Calculated properties

## gaseous ZnMe(nPr), name: methyl(propyl)zinc
binary-encounter-Bethe (BEB) theory on G0W0 levels//ωB97X-D3(BJ) results
remark: not checked against measurements
total electron-impact ionization cross section Q_ion(10 eV): 0.150 Å²
total electron-impact ionization cross section Q_ion(12 eV): 0.585 Å²
total electron-impact ionization cross section Q_ion(15 eV): 2.23 Å²
total electron-impact ionization cross section Q_ion(20 eV): 5.59 Å²
total electron-impact ionization cross section Q_ion(30 eV): 10.5 Å²
total electron-impact ionization cross section Q_ion(50 eV): 14.5 Å²

## gaseous FeO, name: iron monoxide
binary-encounter-Bethe (BEB) theory on G0W0 levels//ωB97X-D3(BJ) results
remark: not checked against measurements
total electron-impact ionization cross section Q_ion(10 eV): 0.151 Å²
total electron-impact ionization cross section Q_ion(12 eV): 0.646 Å²
total electron-impact ionization cross section Q_ion(15 eV): 1.52 Å²
total electron-impact ionization cross section Q_ion(20 eV): 2.75 Å²
total electron-impact ionization cross section Q_ion(30 eV): 4.32 Å²
total electron-impact ionization cross section Q_ion(50 eV): 5.74 Å²

## gaseous GeH3, name: germyl radical
binary-encounter-Bethe (BEB) theory on G0W0 levels//ωB97X-D3(BJ) results
remark: not checked against measurements
total electron-impact ionization cross section Q_ion(10 eV): 0.186 Å²
total electron-impact ionization cross section Q_ion(12 eV): 0.480 Å²
total electron-impact ionization cross section Q_ion(15 eV): 1.36 Å²
total electron-impact ionization cross section Q_ion(20 eV): 2.73 Å²
total electron-impact ionization cross section Q_ion(30 eV): 4.41 Å²
total electron-impact ionization cross section Q_ion(50 eV): 5.25 Å²

## gaseous MoCl, name: molybdenum monochloride
binary-encounter-Bethe (BEB) theory on G0W0 levels//ωB97X-D3(BJ) results
remark: not checked against measurements
total electron-impact ionization cross section Q_ion(10 eV): 0.574 Å²
total electron-impact ionization cross section Q_ion(12 eV): 1.60 Å²
total electron-impact ionization cross section Q_ion(15 eV): 3.59 Å²
total electron-impact ionization cross section Q_ion(20 eV): 6.06 Å²
total electron-impact ionization cross section Q_ion(30 eV): 8.79 Å²
total electron-impact ionization cross section Q_ion(50 eV): 10.5 Å²

## gaseous RuI3, name: ruthenium triiodide
binary-encounter-Bethe (BEB) theory on G0W0 levels//ωB97X-D3(BJ) results
remark: not checked against measurements
total electron-impact ionization cross section Q_ion(10 eV): 0.394 Å²
total electron-impact ionization cross section Q_ion(12 eV): 2.75 Å²
total electron-impact ionization cross section Q_ion(15 eV): 7.08 Å²
total electron-impact ionization cross section Q_ion(20 eV): 12.5 Å²
total electron-impact ionization cross section Q_ion(30 eV): 18.7 Å²
total electron-impact ionization cross section Q_ion(50 eV): 22.2 Å²

## gaseous GaBr3(NCMe), name: (acetonitrile)tribromogallium
binary-encounter-Bethe (BEB) theory on G0W0 levels//ωB97X-D3(BJ) results
remark: not checked against measurements
total electron-impact ionization cross section Q_ion(10 eV): 0.0111 Å²
total electron-impact ionization cross section Q_ion(12 eV): 1.73 Å²
total electron-impact ionization cross section Q_ion(15 eV): 5.22 Å²
total electron-impact ionization cross section Q_ion(20 eV): 10.4 Å²
total electron-impact ionization cross section Q_ion(30 eV): 17.0 Å²
total electron-impact ionization cross section Q_ion(50 eV): 21.7 Å²

## gaseous Nb(O)Et3, name: triethyloxoniobium
binary-encounter-Bethe (BEB) theory on G0W0 levels//ωB97X-D3(BJ) results
remark: not checked against measurements
total electron-impact ionization cross section Q_ion(10 eV): 0.181 Å²
total electron-impact ionization cross section Q_ion(12 eV): 1.07 Å²
total electron-impact ionization cross section Q_ion(15 eV): 3.78 Å²
total electron-impact ionization cross section Q_ion(20 eV): 9.58 Å²
total electron-impact ionization cross section Q_ion(30 eV): 17.7 Å²
total electron-impact ionization cross section Q_ion(50 eV): 24.1 Å²

## gaseous S(NHMe)(NEtMe), name: (ethylmethylamido)(methylamido)sulfur
binary-encounter-Bethe (BEB) theory on Hartree-Fock orbitals with an ωB97M-V threshold results
remark: not checked against measurements
total electron-impact ionization cross section Q_ion(10 eV): 0.401 Å²
total electron-impact ionization cross section Q_ion(12 eV): 1.19 Å²
total electron-impact ionization cross section Q_ion(15 eV): 2.73 Å²
total electron-impact ionization cross section Q_ion(20 eV): 6.56 Å²
total electron-impact ionization cross section Q_ion(30 eV): 12.5 Å²
total electron-impact ionization cross section Q_ion(50 eV): 17.6 Å²

## gaseous Ge(hmds)2, name: bis(bis(trimethylsilyl)amido)germanium
binary-encounter-Bethe (BEB) theory on G0W0 levels//ωB97X-D3(BJ) results
remark: not checked against measurements
total electron-impact ionization cross section Q_ion(10 eV): 0.665 Å²
total electron-impact ionization cross section Q_ion(12 eV): 2.85 Å²
total electron-impact ionization cross section Q_ion(15 eV): 9.51 Å²
total electron-impact ionization cross section Q_ion(20 eV): 24.4 Å²
total electron-impact ionization cross section Q_ion(30 eV): 44.5 Å²
total electron-impact ionization cross section Q_ion(50 eV): 59.2 Å²

## gaseous InCl2(NH3), name: amminedichloroindium
binary-encounter-Bethe (BEB) theory on G0W0 levels//ωB97X-D3(BJ) results
remark: not checked against measurements
total electron-impact ionization cross section Q_ion(10 eV): 0.220 Å²
total electron-impact ionization cross section Q_ion(12 eV): 0.988 Å²
total electron-impact ionization cross section Q_ion(15 eV): 3.26 Å²
total electron-impact ionization cross section Q_ion(20 eV): 6.55 Å²
total electron-impact ionization cross section Q_ion(30 eV): 10.9 Å²
total electron-impact ionization cross section Q_ion(50 eV): 14.3 Å²

## gaseous SiCpCl3, name: trichloro(cyclopentadienyl)silane
binary-encounter-Bethe (BEB) theory on G0W0 levels//ωB97X-D3(BJ) results
remark: not checked against measurements
total electron-impact ionization cross section Q_ion(10 eV): 0.191 Å²
total electron-impact ionization cross section Q_ion(12 eV): 0.746 Å²
total electron-impact ionization cross section Q_ion(15 eV): 3.46 Å²
total electron-impact ionization cross section Q_ion(20 eV): 9.16 Å²
total electron-impact ionization cross section Q_ion(30 eV): 17.2 Å²
total electron-impact ionization cross section Q_ion(50 eV): 23.5 Å²

## gaseous WCl5(AsH3), name: (arsine)pentachlorotungsten
binary-encounter-Bethe (BEB) theory on G0W0 levels//ωB97X-D3(BJ) results
remark: not checked against measurements
total electron-impact ionization cross section Q_ion(10 eV): 0.134 Å²
total electron-impact ionization cross section Q_ion(12 eV): 1.04 Å²
total electron-impact ionization cross section Q_ion(15 eV): 4.71 Å²
total electron-impact ionization cross section Q_ion(20 eV): 11.9 Å²
total electron-impact ionization cross section Q_ion(30 eV): 20.9 Å²
total electron-impact ionization cross section Q_ion(50 eV): 27.3 Å²

## gaseous SiMe(NH2), name: amido(methyl)silicon
binary-encounter-Bethe (BEB) theory on G0W0 levels//ωB97X-D3(BJ) results
remark: not checked against measurements
total electron-impact ionization cross section Q_ion(10 eV): 0.418 Å²
total electron-impact ionization cross section Q_ion(12 eV): 1.06 Å²
total electron-impact ionization cross section Q_ion(15 eV): 2.31 Å²
total electron-impact ionization cross section Q_ion(20 eV): 4.57 Å²
total electron-impact ionization cross section Q_ion(30 eV): 7.55 Å²
total electron-impact ionization cross section Q_ion(50 eV): 9.66 Å²

## gaseous Mg(NH2)(OiPr), name: amido(isopropoxo)magnesium
binary-encounter-Bethe (BEB) theory on G0W0 levels//ωB97X-D3(BJ) results
remark: not checked against measurements
total electron-impact ionization cross section Q_ion(10 eV): 0.236 Å²
total electron-impact ionization cross section Q_ion(12 eV): 0.979 Å²
total electron-impact ionization cross section Q_ion(15 eV): 2.77 Å²
total electron-impact ionization cross section Q_ion(20 eV): 6.51 Å²
total electron-impact ionization cross section Q_ion(30 eV): 11.7 Å²
total electron-impact ionization cross section Q_ion(50 eV): 15.8 Å²

## gaseous Zr(NMe2)2(OH)2, name: bis(dimethylamido)dihydroxozirconium
binary-encounter-Bethe (BEB) theory on G0W0 levels//ωB97X-D3(BJ) results
remark: not checked against measurements
total electron-impact ionization cross section Q_ion(10 eV): 0.661 Å²
total electron-impact ionization cross section Q_ion(12 eV): 1.71 Å²
total electron-impact ionization cross section Q_ion(15 eV): 4.41 Å²
total electron-impact ionization cross section Q_ion(20 eV): 10.2 Å²
total electron-impact ionization cross section Q_ion(30 eV): 18.4 Å²
total electron-impact ionization cross section Q_ion(50 eV): 25.2 Å²

## gaseous SiF(OMe)2, name: fluorodimethoxosilicon
binary-encounter-Bethe (BEB) theory on G0W0 levels//ωB97X-D3(BJ) results
remark: not checked against measurements
total electron-impact ionization cross section Q_ion(10 eV): 0.106 Å²
total electron-impact ionization cross section Q_ion(12 eV): 0.313 Å²
total electron-impact ionization cross section Q_ion(15 eV): 1.22 Å²
total electron-impact ionization cross section Q_ion(20 eV): 3.64 Å²
total electron-impact ionization cross section Q_ion(30 eV): 7.79 Å²
total electron-impact ionization cross section Q_ion(50 eV): 11.7 Å²

## gaseous Zn(NHMe)2, name: bis(methylamido)zinc
binary-encounter-Bethe (BEB) theory on G0W0 levels//ωB97X-D3(BJ) results
remark: not checked against measurements
total electron-impact ionization cross section Q_ion(10 eV): 0.498 Å²
total electron-impact ionization cross section Q_ion(12 eV): 1.15 Å²
total electron-impact ionization cross section Q_ion(15 eV): 2.50 Å²
total electron-impact ionization cross section Q_ion(20 eV): 5.36 Å²
total electron-impact ionization cross section Q_ion(30 eV): 9.57 Å²
total electron-impact ionization cross section Q_ion(50 eV): 13.3 Å²

## gaseous SiMeF, name: fluoro(methyl)silicon
binary-encounter-Bethe (BEB) theory on G0W0 levels//ωB97X-D3(BJ) results
remark: not checked against measurements
total electron-impact ionization cross section Q_ion(10 eV): 0.151 Å²
total electron-impact ionization cross section Q_ion(12 eV): 0.534 Å²
total electron-impact ionization cross section Q_ion(15 eV): 1.14 Å²
total electron-impact ionization cross section Q_ion(20 eV): 2.76 Å²
total electron-impact ionization cross section Q_ion(30 eV): 5.12 Å²
total electron-impact ionization cross section Q_ion(50 eV): 7.03 Å²

## gaseous SiCl(OEt), name: chloro(ethoxo)silicon
binary-encounter-Bethe (BEB) theory on G0W0 levels//ωB97X-D3(BJ) results
remark: not checked against measurements
total electron-impact ionization cross section Q_ion(10 eV): 0.0353 Å²
total electron-impact ionization cross section Q_ion(12 eV): 0.456 Å²
total electron-impact ionization cross section Q_ion(15 eV): 2.01 Å²
total electron-impact ionization cross section Q_ion(20 eV): 5.21 Å²
total electron-impact ionization cross section Q_ion(30 eV): 9.73 Å²
total electron-impact ionization cross section Q_ion(50 eV): 13.3 Å²

## gaseous SeS, name: selenium monosulfide
binary-encounter-Bethe (BEB) theory on G0W0 levels//ωB97X-D3(BJ) results
remark: not checked against measurements
total electron-impact ionization cross section Q_ion(10 eV): 0.153 Å²
total electron-impact ionization cross section Q_ion(12 eV): 0.719 Å²
total electron-impact ionization cross section Q_ion(15 eV): 2.15 Å²
total electron-impact ionization cross section Q_ion(20 eV): 4.19 Å²
total electron-impact ionization cross section Q_ion(30 eV): 6.65 Å²
total electron-impact ionization cross section Q_ion(50 eV): 8.11 Å²

## gaseous IrOBr, name: bromooxoiridium
binary-encounter-Bethe (BEB) theory on G0W0 levels//ωB97X-D3(BJ) results
remark: not checked against measurements
total electron-impact ionization cross section Q_ion(10 eV): 0.0385 Å²
total electron-impact ionization cross section Q_ion(12 eV): 0.569 Å²
total electron-impact ionization cross section Q_ion(15 eV): 2.11 Å²
total electron-impact ionization cross section Q_ion(20 eV): 4.77 Å²
total electron-impact ionization cross section Q_ion(30 eV): 8.16 Å²
total electron-impact ionization cross section Q_ion(50 eV): 10.8 Å²

## gaseous S(NH2)2, name: diamidosulfur
binary-encounter-Bethe (BEB) theory on G0W0 levels//ωB97X-D3(BJ) results
remark: not checked against measurements
total electron-impact ionization cross section Q_ion(10 eV): 0.159 Å²
total electron-impact ionization cross section Q_ion(12 eV): 0.859 Å²
total electron-impact ionization cross section Q_ion(15 eV): 2.06 Å²
total electron-impact ionization cross section Q_ion(20 eV): 4.00 Å²
total electron-impact ionization cross section Q_ion(30 eV): 6.85 Å²
total electron-impact ionization cross section Q_ion(50 eV): 9.14 Å²

## gaseous SnMe3(NSi2H6), name: (disilylamido)trimethyltin
binary-encounter-Bethe (BEB) theory on G0W0 levels//ωB97X-D3(BJ) results
remark: not checked against measurements
total electron-impact ionization cross section Q_ion(10 eV): 0.103 Å²
total electron-impact ionization cross section Q_ion(12 eV): 0.891 Å²
total electron-impact ionization cross section Q_ion(15 eV): 3.81 Å²
total electron-impact ionization cross section Q_ion(20 eV): 10.1 Å²
total electron-impact ionization cross section Q_ion(30 eV): 18.3 Å²
total electron-impact ionization cross section Q_ion(50 eV): 24.1 Å²

## gaseous IrH(CO)4, name: tetracarbonylhydridoiridium
binary-encounter-Bethe (BEB) theory on G0W0 levels//ωB97X-D3(BJ) results
remark: not checked against measurements
total electron-impact ionization cross section Q_ion(10 eV): 0.246 Å²
total electron-impact ionization cross section Q_ion(12 eV): 0.931 Å²
total electron-impact ionization cross section Q_ion(15 eV): 2.32 Å²
total electron-impact ionization cross section Q_ion(20 eV): 5.46 Å²
total electron-impact ionization cross section Q_ion(30 eV): 11.2 Å²
total electron-impact ionization cross section Q_ion(50 eV): 16.3 Å²